Simulation summary

Calculations on BiSeCl [P2₁/m, no. 11] with optPBE-vdW yield a calculated band gap of 1.09 eV.